Computed values

Q: What does PBEsol give for Li3In (I4/mmm) (on the lattice of Pd3In)?
A: The C44 is 43.39 GPa.

Q: What does MACE-MPA-0 (machine-learned potential) give for InOS₂Y (P4/nmm)?
A: The C44 is 26.50 GPa, the Poisson's ratio (Hill) is 0.286, the longitudinal wave velocity of the polycrystalline aggregate is 5.064 km s⁻¹, the polycrystalline shear wave velocity is 2.772 km s⁻¹ and the elastic Debye temperature θ_D is 340.1 K.

Q: What does Stillinger-Weber (force field) give for Cd₃HgS₄ (R3m)?
A: The C44 is 33.52 GPa, the Poisson's ratio (Hill) is 0.256, the longitudinal wave velocity of the polycrystalline aggregate is 4.487 km s⁻¹, the polycrystalline shear wave velocity is 2.570 km s⁻¹ and the elastic Debye temperature θ_D is 291.1 K.

Task: estimate the PET-OMat-S (machine-learned potential) result for MgScSn₆ (P4/mmm).
Answer: C44 18.45 GPa, Poisson's ratio (Hill) 0.376, longitudinal wave velocity of the polycrystalline aggregate 3.446 km s⁻¹, polycrystalline shear wave velocity 1.536 km s⁻¹ and elastic Debye temperature θ_D 175.4 K

Q: What does MACE-MPA-0 (machine-learned potential) give for FePt₅Zn₄ (P4/mmm)?
A: The C44 is 81.50 GPa, the Poisson's ratio (Hill) is 0.329, the longitudinal wave velocity of the polycrystalline aggregate is 4.307 km s⁻¹, the polycrystalline shear wave velocity is 2.173 km s⁻¹ and the elastic Debye temperature θ_D is 297.8 K.

Task: estimate the MACE-MPA-0 (machine-learned potential) result for C₃Mn₅ (I4/mcm) (remark: doubtful: it relaxed to a cell whose proportions differ from the given one's by over 8%).
Answer: C44 114.9 GPa, Poisson's ratio (Hill) 0.357, longitudinal wave velocity of the polycrystalline aggregate 7.226 km s⁻¹, polycrystalline shear wave velocity 3.404 km s⁻¹ and elastic Debye temperature θ_D 570.6 K

Q: What does MACE-MPA-0+D3(BJ) (machine-learned potential) give for Sr₄Te₃ (R3̄m)?
A: The C44 is 13.84 GPa, the Poisson's ratio (Hill) is 0.277, the longitudinal wave velocity of the polycrystalline aggregate is 3.125 km s⁻¹, the polycrystalline shear wave velocity is 1.736 km s⁻¹ and the elastic Debye temperature θ_D is 168.1 K.

Q: What does HSE06 give for Cd₂MoZn₄ (I4/mmm)?
A: The C44 is 61.16 GPa, the Poisson's ratio (Hill) is 0.271, the longitudinal wave velocity of the polycrystalline aggregate is 4.515 km s⁻¹, the polycrystalline shear wave velocity is 2.529 km s⁻¹ and the elastic Debye temperature θ_D is 319.0 K.

Q: What does PET-MAD-S 1.6+D3(BJ) (machine-learned potential) give for Cd₃MgSeTe₃ (R3m)?
A: The C44 is 11.96 GPa, the Poisson's ratio (Hill) is 0.352, the longitudinal wave velocity of the polycrystalline aggregate is 3.377 km s⁻¹, the polycrystalline shear wave velocity is 1.614 km s⁻¹ and the elastic Debye temperature θ_D is 169.6 K.

Q: What does MACE-MPA-0 (machine-learned potential) give for Al₅CoNi₄ (P3m1)?
A: The C44 is 58.31 GPa, the Poisson's ratio (Hill) is 0.322, the longitudinal wave velocity of the polycrystalline aggregate is 6.250 km s⁻¹, the polycrystalline shear wave velocity is 3.202 km s⁻¹ and the elastic Debye temperature θ_D is 456.0 K.

Task: estimate the MACE-MPA-0 (machine-learned potential) result for Ge₂NiZr (P4/nmm).
Answer: C44 93.00 GPa, Poisson's ratio (Hill) 0.245, longitudinal wave velocity of the polycrystalline aggregate 5.324 km s⁻¹, polycrystalline shear wave velocity 3.093 km s⁻¹ and elastic Debye temperature θ_D 402.3 K

Task: estimate the PET-OMat-S (machine-learned potential) result for LuAgPb (P63mc).
Answer: C44 36.39 GPa, Poisson's ratio (Hill) 0.308, longitudinal wave velocity of the polycrystalline aggregate 2.992 km s⁻¹, polycrystalline shear wave velocity 1.574 km s⁻¹ and elastic Debye temperature θ_D 180.7 K